Computed values

We ran DD-PBE0 on HSE06 geometries on Mn on Ga's site in zinc-blende GaAs (space group F-43m) (charge -1, spin 5/2, about Td symmetry, nucleus: As with 3 Ga at 2.42 Å and 1 Mn at 2.51 Å, 2.51 Å from the atom with the most spin, mean of 4 alike) and found that its arsenic-75 quadrupolar coupling constant C_Q is -88.1 MHz and its atomic spin population (Voronoi partitioning) is 0.024 electrons.